Calculated properties

| compound | symmetry | system | functional | remark | formation energy [eV] |
|---|---|---|---|---|---|
| rhombohedral Ca2RhZn3 | R-3m | V_Zn[0], 24-atom supercell, elemental reference states | MS-B86bl | doubtful: it includes the strain energy of another functional's geometry | 1.23 |
| monoclinic CdO3Zn2 | Cc | V_Cd[0], 36-atom supercell, elemental reference states | r2SCAN+rVV10 | doubtful: it includes the strain energy of another functional's geometry | 5.25 |
| hexagonal AgCuLaZn3 | P-6m2 | He_i[0], 36-atom supercell, elemental reference states | BEEF-vdW | doubtful: it includes the strain energy of another functional's geometry | 1.37 |
| AuSnSb2 | I-42d | neutral Au-on-Sb antisite, 32-atom cell, from the pure elements | HSE06 | doubtful: it includes the strain energy of another functional's geometry | 0.83 |
| triclinic Cs2GeSe4 | P-1 | V_Cs[0] (site 1 of 2), 28-atom supercell, elemental reference states | rev-vdW-DF2 | - | 3.85 |
| monoclinic Al4GaN5 | Cm | N_Al[0] (site 1 of 4), 50-atom supercell, elemental reference states | PBEsol | doubtful | 9.46 |
| tetragonal CsKNa2Te2 | P4mm | Ne_i[0], 24-atom supercell, elemental reference states | r²SCAN | - | 0.22 |
| SnGeSi10 | P3m1 | neutral Ge vacancy, 48-atom cell, from the pure elements | GAM | doubtful: it includes the strain energy of another functional's geometry | 3.65 |
| Sr2Au3CuGa4 | C222 | neutral Au vacancy (4-fold site), 30-atom cell, from the pure elements | r2SCAN+SOC | doubtful: it includes the strain energy of another functional's geometry | 1.29 |
| trigonal C2Ge2TiV3 | P3m1 | v_V[0] (site 3 of 3), 32-atom supercell, elemental reference states | optB88-vdW | doubtful: it includes the strain energy of another functional's geometry | 2.92 |
| monoclinic Al2Ga3P3Sb2 | Cm | Cu_i[0], 30-atom supercell, elemental reference states | SevenNet-l3i5 (machine-learned potential) | - | 1.06 |
| trigonal Al2HfO9Sr3 | P-3m1 | V_Sr[0] (site 1 of 2), 45-atom supercell, elemental reference states | BEEF-vdW | doubtful: it includes the strain energy of another functional's geometry | 8.95 |